First-principles data

At the r2SCAN+rVV10 level, K3Mg2F7 (I4/mmm) shows an elastic shear modulus of 35 GPa and an elastic modulus (E) of 89 GPa.
According to r2SCAN+U, monoclinic FeAl7BAs9O36 (C2) (remark: the magnetic order is undecided) has a net magnetic moment μ of 0.09 μ_B/atom.
According to DFT-r2SCAN, MnZn15Ge16As24P8 (P1) has a compression modulus of 73 GPa.
At the r2SCAN, against HSE06's band edges level, N on O's site in antifluorite Rb2O (Fm-3m) shows a defect donor level below the conduction band edge of 1.77 eV, an energy of the defect's acceptor level (E_VBM = 0) of 2.55 eV and an ionization energy of the deepest defect level, measured from the nearer band edge of 0.91 eV.